{"formula": "Mg3ScNi4", "sg": "P4/mmm", "xc": "DFT (r2SCAN)", "length of lattice vector a [Å]": 3.099, "c-axis length [Å]": 11.85, "mass density [g cm⁻³]": 5.146, "mean NN distance [Å]": 2.639, "shortest interatomic distance d_min [Å]": 2.624}
{"formula": "chalcopyrite ZnSnP2", "sg": "I-42d", "case": "Mo_Zn center, 1 in 8", "xc": "DFT (r2SCAN)", "length of lattice vector a [Å]": 5.658, "c-axis length [Å]": 11.33, "average distance from the impurity site to the 4 nearest atoms [Å]": 2.333, "ΔV_atom/V_atom [%]": 0.459}
{"formula": "WMo3SSe7", "sg": "Pm", "xc": "r²SCAN+rVV10", "length of lattice vector a [Å]": 5.692, "unit-cell parameter b [Å]": 3.288, "c-axis length [Å]": 13.05}
{"formula": "Mo2IrNiGe2", "sg": "P-4m2", "xc": "DFT (r2SCAN)", "length of lattice vector a [Å]": 3.706, "c-axis length [Å]": 6.310, "mass density [g cm⁻³]": 11.27, "mean NN distance [Å]": 2.504, "shortest interatomic distance d_min [Å]": 2.496}
{"formula": "MgSc5Pt4", "sg": "P4/mmm", "xc": "DFT (r2SCAN)", "length of lattice vector a [Å]": 3.337, "c-axis length [Å]": 16.82}
{"formula": "AuBiOSe", "sg": "P2_1", "case": "Te_Se center (site 1 of 2), 1 in 8", "xc": "DFT (PBEsol)", "length of lattice vector a [Å]": 5.654, "unit-cell parameter b [Å]": 5.751, "c-axis length [Å]": 10.38, "average distance from the impurity site to the 2 nearest atoms [Å]": 2.617, "ΔV_atom/V_atom [%]": 1.338}
{"formula": "Pb2CdSn3S6", "sg": "P-1", "xc": "DFT (PBEsol)", "length of lattice vector a [Å]": 4.087, "unit-cell parameter b [Å]": 8.175, "c-axis length [Å]": 9.093}
{"formula": "Cs2KMoF6", "sg": "Fm-3m", "xc": "DFT (r2SCAN)", "length of lattice vector a [Å]": 9.203, "expt.": "a = 9.21 Å (elpasolite, powder diffraction)"}